Computed values

When HNMe2 adsorbed on bare Ru(0001) (coverage 0.99 per nm², intact) is calculated with vdW-DF2 (remark: the same calculation in r2SCAN+rVV10 missed its lab check), the adsorption energy (negative if bound) is -1.05 eV.

When HNMe2 adsorbed on Si(111), with one Cl on each top Si atom (not dissociated, surface concentration 0.87E14 cm-2) is calculated with RPBE-D3//r2SCAN+rVV10 (remark: not checked against measurements), the adsorption energy (negative if bound) is -0.25 eV.

We ran rev-vdW-DF2//r2SCAN+rVV10 on BuSH adsorbed on α-cristobalite SiO2(101) with 2.4 OSiMe3 and 2.4 OH per nm² (not dissociated, surface concentration 0.61E14 cm-2) (remark: not checked against measurements; distant slab atoms move, so it may depend on the cell's size; one of several forms of this termination) and found that its adsorption energy (negative if bound) is -0.54 eV.

When Ru(acac)3 adsorbed on amorphous Si3N4 with 4.3 NH2 and 4.3 NH per nm² (coverage 0.43 per nm², intact) is calculated with r2SCAN+rVV10 (remark: not checked against measurements; one small patch, and a learned potential made the glass; the surface is metastable, as it has a lower form), the adsorption energy (negative if bound) is -1.12 eV.

We ran r2SCAN+rVV10 on ZrCp(NMe2)3 adsorbed on bare Cu(111) (coverage 0.67 per nm², intact) (remark: this method missed its lab check) and found that its adsorption energy (negative if bound) is -1.74 eV.

We ran rev-vdW-DF2 on adsorbed SiBr₃Cl on Si-terminated tetragonal MoSi₂(112) (remark: this method missed its lab check) and found that its adsorption energy (negative if bound) is -0.53 eV and its formation energy (against HCl(g), SiH4(g), HBr(g) and H2(g)) is -3.55 eV.

We ran r2SCAN+rVV10 on SiCl4 adsorbed on fluorinated anatase TiO2(101), with 5.2 terminal F and 5.2 bridging F per nm² (coverage 0.86 per nm², intact) (remark: not checked against measurements) and found that its adsorption energy (negative if bound) is -0.36 eV.

When SiCl₄/m-ZrO₂(1̄11), hydroxylated (terminal OH: 2.3 nm⁻², bridging OH: 2.3 nm⁻², H₂O: 2.3 nm⁻²) (not dissociated, surface concentration 0.75E14 cm-2) is calculated with RPBE-D3//r2SCAN+rVV10 (remark: not checked against measurements; at best metastable, as a reacted form is lower in r2SCAN+rVV10; a bond of the surface opens), the adsorption energy (negative if bound) is -0.80 eV.

When adsorption structure of H₂O on bare, non-hydroxylated α-Al₂O₃(0001) (not dissociated, surface concentration 0.73E14 cm-2) is calculated with RPA@PBEsol//r2SCAN+rVV10, the adsorption energy (negative if bound) is -1.28 eV.

We ran HSE06-D3//r2SCAN+rVV10 on AlHMe2 adsorbed on bare Ge(100), with buckled dimers (p(2×2)) (coverage 0.78 per nm², intact) (remark: the same calculation in r2SCAN+rVV10 missed its lab check; counts from the monomer, though the vapour can be largely dimers; at best metastable, as a reacted form is lower in r2SCAN+rVV10) and found that its adsorption energy (negative if bound) is -1.21 eV.

We ran rev-vdW-DF2 on atomic F adsorbed on Ir(211) precovered with 11.0 O per nm² (1.09 nm² cell) (remark: this method missed its lab check on clean surfaces; the search may have missed a lower arrangement of the layer) and found that its adsorption energy (negative if bound) is -3.31 eV and its change in adsorption energy from the clean surface (positive if weaker) is 0.94 eV.

We ran ωB97M-V//r2SCAN+rVV10 on MeOH adsorbed on hydroxylated bixbyite Y2O3(111), with 3.1 bridging OH per nm² (not dissociated, surface concentration 0.52E14 cm-2) (remark: not checked against measurements; a bond of the surface opens) and found that its adsorption energy (negative if bound) is -1.08 eV.

When SiH₃Cl adsorbed on the Si/Ti-terminated Ti₅Si₃(0001) surface is calculated with r2SCAN+rVV10//rev-vdW-DF2 (remark: the same calculation in rev-vdW-DF2 missed its lab check; run without spin, with rev-vdW-DF2's change with spin added; the program warned about an electronic state), the adsorption energy (negative if bound) is -2.79 eV and the formation energy (against SiH4(g), HCl(g) and H2(g)) is -3.58 eV.

When AsH₃ on the TiN(111) surface with a full monolayer of O substituting for the next N layer (not dissociated, surface concentration 1.08E14 cm-2) is calculated with r2SCAN+rVV10 (remark: not checked against measurements; an idealized termination), the adsorption energy (negative if bound) is -0.21 eV.

When SiMe3(NMe2) adsorbed on bare Cu2O(111) (not dissociated, surface concentration 0.81E14 cm-2) is calculated with r2SCAN+rVV10 in VASP (remark: not checked against measurements; the surface is metastable, as it has a lower form), the adsorption energy (negative if bound) is -1.82 eV.

When tBuOH adsorbed on bare Rh(111) (coverage 1.01 per nm², intact) is calculated with rev-vdW-DF2 (remark: the same calculation in r2SCAN+rVV10 missed its lab check), the adsorption energy (negative if bound) is -0.83 eV.